beta-gallium oxide, aluminum dopant on a gallium site adjacent to a silicon dopant on a gallium site, charge state +1, occupying a 6-coordinated and a 4-coordinated Ga site, Cs point symmetry by RPBE at r²SCAN's lattice → mean separation of the defect's silicon atom from 4 neighbouring oxygen atoms 1.659 Å, mean separation of the defect's aluminum atom from 3 neighbouring oxygen atoms 1.881 Å
gaseous Te(NEtMe)2, name: bis(ethylmethylamido)tellurium by B2GP-PLYP-D3(BJ)//ωB97X-D3(BJ) (remark: not checked against measurements) → VIE 7.71 eV, AEA 0.46 eV, anion VDE 1.58 eV
interstitial O near the interface of orthorhombic Hf0.5Zr0.5O2(100) on amorphous Al2O3, 4.7 Å into the orthorhombic Hf0.5Zr0.5O2 from interface 2, bonded to 1 Hf + 2 Zr at charge 0, bonded to 2 Hf + 2 Zr at charge -2 by HSE06 hybrid DFT (remark: one site in one model; the defect moves or rebonds away from this site; its depth differs with its charge) → net spin moment of the cell at charge -2 0.00 Bohr magnetons, shortest bond distance from the O atom, to a neighbouring Hf, charge state -2 2.135 Å, IAO charge of the O atom, charge state -2 -0.80 e
α-cristobalite SiO$_{2}$(101) surface with 4.9 single silanol groups/nm², reaction O-GaMe2* + MeNH2 → O-GaMe(NHMe)* + CH4 (co-reactant's ligand exchange; following O-H* + GaMe3 → O-GaMe2* + CH4; the grafted Ga is bonded to one O and one OH of the surface), in-plane supercell area of 1.63 nm² by transition-state theory on rev-vdW-DF2//r²SCAN+rVV10 (remark: r2SCAN+rVV10 missed its lab check on barriers) → log10 of the rate constant (s⁻¹) for reaction from the adsorbed state at 100 °C -3.5, log10 of the rate constant (s⁻¹) for reaction from the adsorbed state at 200 °C -0.2, log10 of the rate constant (s⁻¹) for reaction from the adsorbed state at 300 °C 1.9, log10 of the rate constant (s⁻¹) for reaction from the adsorbed state at 400 °C 3.4